DFT results

When TiCo2CuAl2 (Amm2, orthorhombic) is calculated with PET-OMat-S (machine-learned potential), the energy of formation is -0.4 eV/atom.
We ran PBEsol on SrAuCuGe2 (I-4m2) and found that its energy of formation is -0.5 eV/atom.
When MgLu2S3 (P-3m1, trigonal) is calculated with PBEsol, the energy of formation is -1.8 eV/atom.
When In3BN2P2 (P3m1, trigonal) is calculated with r²SCAN, the energy of formation is 0.0 eV/atom.
When AgAu2Sn (Cmc21, orthorhombic) is calculated with r²SCAN, the energy of formation is 0.0 eV/atom.
When MgTiIrGa (F-43m) is calculated with LDA (remark: doubtful: it includes the strain energy of another functional's geometry), the energy of formation is -0.6 eV/atom.
We ran r²SCAN on Fe7Pt (Cmmm, orthorhombic) (remark: doubtful: it includes the strain energy of another functional's geometry) and found that its energy of formation is 0.0 eV/atom.
We ran WC on Pb3Hg3S2Te4 (P4mm, tetragonal) (remark: doubtful: it includes the strain energy of another functional's geometry) and found that its energy of formation is -0.2 eV/atom.
We ran r2SCAN+D3(BJ) on trifluorophosphine sulfide (PSF3) (Pmn21, orthorhombic) and found that its energy of formation is -2.1 eV/atom.
When SnHfWS6 (P3m1, trigonal) is calculated with rev-vdW-DF2, the energy of formation is -0.9 eV/atom.
When InAl3N2As2 (Cm, monoclinic) is calculated with mBEEF (remark: doubtful: it includes the strain energy of another functional's geometry), the energy of formation is -0.5 eV/atom.
We ran r²SCAN on TiHf2TaSi4 (Pmmm, orthorhombic) and found that its energy of formation is -0.4 eV/atom.
We ran r²SCAN on CaCuSbTe3 (P21/m) and found that its energy of formation is -0.6 eV/atom.
When chalcopyrite magnesium silicon arsenide (I-42d, tetragonal) is calculated with PBEsol, the energy of formation is -0.3 eV/atom.
When C2H3AgClN (P21/m, monoclinic) is calculated with HSE06+D3(BJ) (remark: doubtful: it includes the strain energy of another functional's geometry), the energy of formation is -0.1 eV/atom.
We ran PBEsol on Mg2CdZnS4 (P1, triclinic) (remark: doubtful: it relaxed to a cell whose proportions differ from the given one's by over 8%) and found that its energy of formation is -1.1 eV/atom.
When Pt16BiP (C2/m, monoclinic) is calculated with PBEsol, the energy of formation is 0.0 eV/atom.
When AuCuPdSn (Ama2) is calculated with PBEsol, the energy of formation is -0.2 eV/atom.
When LiIn3Sb2Te2 (P-4m2, tetragonal) is calculated with r²SCAN, the energy of formation is -0.5 eV/atom.
When W2Si3 (C2/m, monoclinic) is calculated with PBEsol, the energy of formation is 0.0 eV/atom.
We ran rev-vdW-DF2 on ScGe2SbTe5 (P3m1, trigonal) and found that its energy of formation is -0.4 eV/atom.
When Mn2IrNi3Ga2 (P-4m2, tetragonal) is calculated with mBEEF (remark: doubtful: it includes the strain energy of another functional's geometry), the energy of formation is -0.5 eV/atom.
When InAl2BP4 (Imm2, orthorhombic) is calculated with HSE06 (remark: doubtful: it includes the strain energy of another functional's geometry), the energy of formation is 0.0 eV/atom.
When BaSrBiSbO6 (F-43m, cubic) is calculated with AM05, the energy of formation is -1.9 eV/atom.
We ran HSE06 on CsKPH5 (Cm, monoclinic) and found that its energy of formation is -0.1 eV/atom.
When Zr2N2Te (Immm, orthorhombic) is calculated with PET-OMAD-S (machine-learned potential), the energy of formation is -1.5 eV/atom.
When Sn3Mn3Se2Te4 (P3m1, trigonal) is calculated with vdW-DF (remark: doubtful: it includes the strain energy of another functional's geometry), the energy of formation is -0.1 eV/atom.
We ran MACE-MPA-0 (machine-learned potential) on TiSnSe4O12 (P-1, triclinic) and found that its energy of formation is -1.5 eV/atom.
When ZnInPTe (R3m, rhombohedral) is calculated with r²SCAN, the energy of formation is -0.5 eV/atom.
We ran r²SCAN on Au2TiF6 (P-31m, trigonal) and found that its energy of formation is -2.2 eV/atom.
When CaSnN2 (P4/nmm, tetragonal) is calculated with LDA, the energy of formation is -0.6 eV/atom.
When Mg3CdZnSeTe4 (Cm, monoclinic) is calculated with PBEsol, the energy of formation is -0.7 eV/atom.